Calculated properties

InGaZnO4 (R3m) / PET-OMat-S (machine-learned potential) / V/N: 12.2 Å^3/atom
Cd1 Ge1 N2 (P3m1), +3% (0001) biaxial strain / LDA / V/N: 13.8 Å^3/atom